clean (0001) surface of cobalt, surface Co atom (bonded to 9 Co, and to Cl of the adsorbate; level with the adsorbate-free surface's top heavy atom; one of 6 alike) beside reacted Si(nPr)Cl3 (split into C3H7ClSi (on Co) and 2 × Cl (on Co)), adsorbed at an areal density of 1.19/nm² / r2SCAN ΔSCF on r2SCAN+rVV10 geometries (remark: its lab check passed, but had no case like this; other products may be lower; about the mean of a spin-split line) / XPS chemical shift of Co 2p3/2 from the substrate component: -0.14 eV / initial-state contribution to the Co 2p3/2 core-level shift relative to the substrate peak: -0.15 eV / relaxation contribution to the Co 2p3/2 chemical shift with respect to the substrate peak: 0.01 eV
bare CoSi2(111), ending in a Si-Co-Si trilayer, surface Co atom (bonded to 7 Si, and to Si of the adsorbate; 0.6 Å below the adsorbate-free surface's top heavy atom) beside intact adsorbed SiH2, coverage 0.91 per nm² / PBEsol ΔSCF on r2SCAN+rVV10 geometries (remark: its lab check passed, but had no case like this) / XPS chemical shift of Co 2p3/2 from the substrate component: -0.11 eV